Simulation summary

MnFeCo$_6$Ga$_4$ (#139)
functional: MS2
computed band-gap energy: 0.00 eV

IrNi4, (100) film, about 8 Å thick ({310} on the underlying cubic axes), with Pt for the outermost Ni
functional: HSE
computed band-gap energy: 0.00 eV